{"formula": "I/Au(100) with 0.7 I atoms nm⁻² adsorbed on the originally clean surface", "case": "reaction 1/2 I2(g) → I(surface), cell area 1.34 nm²", "xc": "RPBE//r2SCAN+rVV10", "remark": "r2SCAN+rVV10 missed its lab check", "mean energy of reaction for building up this coverage from zero [eV]": -0.75}
{"formula": "ferroelectric orthorhombic HfO2", "case": "point defect Ti_Hf, charge +2, spin 1, about C1 symmetry, nucleus: Ti with 7 O at 1.91 to 2.25 Å, part of the defect, 2.25 Å from the atom with the most spin", "xc": "DD-PBE0 on HSE06 geometries", "remark": "transition-metal guests' couplings missed their lab check; a lower, rearranged state exists; the electron may be partly the host's own; the orbital term is left out, and may be large", "dipolar hyperfine constant T for ⁴⁷Ti (A∥ = a_iso + 2T) [MHz]": 0.10}
{"formula": "Zn2SnO4", "sg": "P4122", "case": "Ba on Sn's site", "xc": "DD-RSH-CAM", "zero-phonon line energy E_ZPL for capture of a hole by the defect with charge -1 [eV]": 2.63, "structural relaxation energy after a defect of charge -1 captures a hole [eV]": 1.11, "⟨ħω⟩ (h⁺ capture, initial q = -1) [meV]": 46, "lower bound on the Huang–Rhys factor S for hole capture in charge state -1": 24.0, "classical energy barrier for hole capture by multiphonon emission at charge -1 [eV]": 0.52, "peak emission energy Eem for hole capture at charge -1 (if radiative) [eV]": 1.52}
{"formula": "H-precovered InN(0001), reaction site excepted", "case": "reaction AlCl3(g) + NH2* → NH(AlCl2)* + HCl(g) (exchange with a surface group; the two bonds swap partners) at a surface In atom, H-covered to 0.75 monolayer, next to an H-covered In, 1.30 nm² periodic surface cell", "xc": "HSE06-D3(BJ)//r2SCAN+rVV10", "remark": "not checked against measurements; other bonds change too; the surface rearranged as it relaxed", "reaction energy after desorption of the gaseous product, relative to the separated reactants [eV]": -0.44, "E(adsorbed products) − E(separated reactants), before desorption [eV]": -0.71, "E_des of the gaseous product [eV]": 0.26}
{"formula": "ZnO (P63mc) with Ce on 2.78% of the Zn sites (1.2×10²¹ cm⁻³)", "case": "periodic array of neutral dopants, at the undoped r2SCAN lattice, site symmetry m, no spin-orbit coupling", "xc": "TASK on r2SCAN geometries", "remark": "the same calculation in HSE06 missed its lab check; another form is close in energy, and other methods may prefer it", "increase in the optical gap ΔEg,opt (undoped host, rigid bands, equal electron density) [eV]": 1.281, "electron optical mass (pristine host, rigid-band model, same carrier concentration) [m₀]": 0.460, "unscreened plasma energy of the undoped host in the rigid-band approximation at the same electron concentration [eV]": 1.88}
{"formula": "amorphous indium zinc oxide with an atomic In:Zn ratio of 1:2", "case": "O atom (bonded to 4 Zn; 3.79 Å from the defect) at an O vacancy (charge 0; the missing O was bonded to 1 In and 3 Zn; nearest metals Zn at 1.6 Å, In at 1.6 Å, Zn at 2.2 Å, Zn at 2.8 Å and In at 3.3 Å)", "xc": "LAK on r2SCAN geometries", "remark": "such values missed their lab check; a learned potential made the glass; it may ionize in a larger cell", "¹⁷O quadrupole coupling C_Q (eQV_zz/h) [MHz]": 1.73}
{"formula": "low quartz (SiO2)", "case": "(Zr_Si–Al_Si) defect complex, q = 0, point group C1", "xc": "RPBE at r2SCAN's lattice", "interatomic distance d_Al–O from the defect Al, averaged over 3 adjacent O atoms [Å]": 1.739}
{"formula": "F on O's site in amorphous In-Ga-Zn oxide (In:Ga:Zn = 5:1:6)", "case": "at an O site originally bonded to In at 2.03 Å, Zn at 2.05 Å, In at 2.09 Å, Zn at 2.44 Å", "xc": "HISS", "remark": "a learned potential made the glass; not checked against measurements; one site in one model", "Fermi level, counted upwards from the conduction band minimum, at which the ion takes two electrons and parts into a neutral O vacancy and a distant ion (charge +1) [eV]": 0.06}
{"formula": "interstitial O near the interface of SiO2 on Si0.75Ge0.25(001) strained to Si", "case": "3.7 Å into the amorphous SiO2 from interface 2, bonded to 1 O + 1 Si at charge 0, bonded to 2 Si at charge -2, Fermi level at the VBM of Si0.75Ge0.25, against O2 molecules", "xc": "HISS", "remark": "one site in one model; its depth differs with its charge; not checked against measurements", "ΔHf (q = -1) [eV]": 1.51}
{"formula": "hexagonal GaN", "case": "(S_N–Mn_Ga) defect complex, most favourable atomic arrangement for each defect charge", "xc": "DFT (r2SCAN)", "remark": "not checked against measurements", "relaxation volume in charge state +1 with the Fermi level at the valence band maximum [Å3]": 13.6, "Ω_rel for q = +1 with EF at the conduction-band minimum [Å3]": 19.3, "formation energy shift per percent of tensile biaxial (001) strain, q = +1, at EF = EV [meV/%]": -287, "lowest slope of formation energy vs. tensile strain among defect orientations, uniaxial stress along [100], charge +1, Fermi level at the valence band maximum [meV/%]": -144, "max ∂E_form/∂ε for [100] uniaxial stress, tension positive, maximum taken over orientations, charge state q = +1, εF = VBM [meV/%]": -73}
{"formula": "amorphous gallium zinc oxide with an atomic Ga:Zn ratio of 5:1", "case": "Ga atom (neighbours O at 1.91, 1.95, 1.97, 1.97, 1.99 and 2.32 Å; nearest metal Ga at 2.80 Å; 2.36 Å from the defect) at interstitial H (charge +1; as a hydroxyl; nearest metals Ga at 2.3 Å, Ga at 2.4 Å, Ga at 2.7 Å, Ga at 2.9 Å and Ga at 3.1 Å)", "xc": "LAK on r2SCAN geometries", "remark": "such values missed their lab check; a learned potential made the glass", "⁷¹Ga C_Q [MHz]": 11.2, "EFG tensor asymmetry": 0.04}
{"formula": "W_Ga defect near the interface between amorphous HfO2 and the amorphous InGa3Zn2O8 beneath it", "case": "0.9 Å into the amorphous InGa3Zn2O8 from interface 2, at a site bonded to 4 O, Fermi level at the VBM of amorphous InGa3Zn2O8, against bcc W and α-Ga", "xc": "hybrid DFT (HSE06)", "remark": "one site in one model; a hybrid's energy for a metal is a doubtful reference; not checked against measurements", "ΔHf (q = +1) [eV]": -0.64, "ΔHf (q = 0) [eV]": 2.63}
{"formula": "reaction Ir(cod)Cp(g) + 23/5 N2H4(g) → Ir(s) + 46/5 HCN(g) + 11/2 H2(g) + 19/5 CH4(g)", "case": "cod: 1,5-cyclooctadiene", "xc": "RPBE//rev-vdW-DF2", "remark": "this method missed its lab check, putting depositions too far uphill", "ΔEel for the reaction [eV]": 4.00, "reaction free energy at 200 °C with each gas at 1 bar [eV]": -7.48, "reaction free energy at 300 °C with each gas at 1 bar [eV]": -9.42, "reaction free energy at 400 °C with each gas at 1 bar [eV]": -11.37}
{"formula": "Ta", "sg": "P42/mnm", "case": "H migration by the interstitial mechanism, at the highest saddle for diffusion in three dimensions, H next to 3 Ta", "xc": "DFT (r2SCAN)", "remark": "rough, from a coarse k-mesh", "trace of the relaxation volume tensor [Å3]": 3.4}
{"formula": "Ni atom inserted into amorphous Ta2O5", "case": "charge state q = +2, arithmetic mean over cells", "xc": "PBEsol on r2SCAN geometries", "remark": "not checked against measurements; a learned potential made the glass", "migration energy barrier to a distance of 10 Å, referenced to the lowest site [eV]": 1.43}
{"formula": "diffusion of the pair of substitutional Ni and a vacancy on Al sites along the (112)[1-10] symmetric tilt grain boundary in θ-CuAl2", "xc": "DFT-PBEsol", "remark": "not checked against measurements; the defect's lowest form includes an antisite, and might come apart", "ΔE_seg (reference: same defect in bulk CuAl2, negative = segregation favored) [eV]": -2.32}
{"formula": "substrate-free ZrO2 film with a thickness of 7 cation layers, cut parallel to the (001) plane of the polar Pca21 crystal", "case": "polar axis ∥ c, adsorbate-free, P+ and P− faces refer to the as-cut slab", "xc": "PBEsol on r2SCAN+rVV10 geometries", "remark": "not checked against measurements; the film left that phase as it relaxed, and what it became depends on the search", "vacuum level difference between the polar faces (positive minus negative) [eV]": 0.02}
{"formula": "Ru atom inserted into amorphous Y2O3", "case": "charge q = +1, EF − E_VBM = Eg/2, mean of the per-cell minimum-energy sites", "xc": "HSE06 on r2SCAN geometries", "remark": "not checked against measurements; a learned potential made the glass; the glass settled further in some cells", "solution energy referenced to the isolated Ru atom [eV]": -3.15}
{"formula": "amorphous In-Ga oxide (In:Ga = 1:2)", "case": "In atom (bonded to 5 O and 1 H; to 6 O without the defect; 1.98 Å from the defect) at an O vacancy holding two H (charge +2; as one H on metal and a hydroxyl; the missing O was bonded to 1 In and 2 Ga; nearest metals Ga at 1.9 Å, In at 2.2 Å, Ga at 2.5 Å, Ga at 2.8 Å and Ga at 3.6 Å)", "xc": "DFT (r2SCAN)", "remark": "such values missed their lab check, which had only other elements; a learned potential made the glass", "¹¹⁵In quadrupolar coupling constant C_Q [MHz]": -126, "EFG tensor asymmetry": 0.49}
{"formula": "amorphous gallium zinc oxide with an atomic Ga:Zn ratio of 1:5", "case": "O atom (bonded to 1 Ga and 2 Zn; 3.11 Å from the defect) at interstitial H (charge -1; as a hydroxyl; nearest metals Ga at 2.3 Å, Zn at 2.6 Å, Zn at 2.7 Å, Ga at 2.7 Å and Ga at 3.4 Å)", "xc": "HSE06 on r2SCAN geometries", "remark": "such values missed their lab check; a learned potential made the glass; metals trap two of the electrons, and in HSE06 such forms are almost never as stable as charge +1", "¹⁷O quadrupole coupling C_Q (eQV_zz/h) [MHz]": 5.62}
{"formula": "(001) face of silicon (2×1 structure, rest of the surface covered with H)", "case": "gain peak (mostly the symmetric Si-H stretch of SiH3 bonded to Ge) in the infrared difference spectrum (after less before, reacting groups only, field normal to the surface, 20 cm-1 line width) of the step SiH3CH3(g) → SiH3* + CH3* (at the two atoms of one dimer (bare Si and bare Ge)), simulation cell of 2.4 nm²", "xc": "r2SCAN+rVV10", "remark": "not checked against measurements; the product may have lower forms", "increase in infrared intensity per cell (equivalent single line of the same height) [km/mol]": 33}
{"formula": "bare wz-ZnO(10-10) surface", "case": "reaction GaMe3 → GaMe2* + Me* (dissociative adsorption), surface supercell of 1.34 nm²", "xc": "r2SCAN+rVV10", "d(Ga–O) at the TS (bond formed) [Å]": 1.96, "d(C–Zn) at the TS (bond formed) [Å]": 2.04, "TS bond length of the Ga–C bond that is cleaved [Å]": 2.54, "lower bound on ν_imag at the transition state [1/cm]": 55}
{"formula": "aqueous cleavage of the Si-Si bond of SiH(OSiH3)2-SiH3 (a cluster model of silicon's native oxide) by F⁻ with NH4⁺", "case": "microsolvated by 3 additional H2O, c(preassociated etchant) = 1 mol/L, associative path", "xc": "r2SCAN-D4/SMD//B3LYP-D4", "remark": "this method missed its lab check; the change with temperature is unreliable; B3LYP-D4 and ωB97M-V disagree, so the saddle may be misplaced", "log10 k (Eyring, per bond, k in s⁻¹, 80 °C, 1 M preassociated etchant)": 2.4}
{"formula": "anatase (TiO2)", "case": "point defect Mn_Ti, charge -1, spin 2, about D2d symmetry, nucleus: Ti with 6 O at 1.92 to 2.02 Å, 3.02 Å from the atom with the most spin, mean of 4 alike", "xc": "hybrid DFT (HSE06)", "remark": "not checked against measurements", "nuclear quadrupole coupling constant CQ of ⁴⁷Ti [MHz]": -3.35, "asymmetry parameter of the electric-field-gradient (EFG) tensor": 0.82}